When Cr1 Lu2 O12 Th3 (space group Cmmm, orthorhombic) is calculated with HSE06 hybrid DFT, the calculated band gap is 3.46 eV.